Computed values

W2NiP3 in C2/m / DFT (r2SCAN) / shear modulus 112 GPa / Young's modulus 287 GPa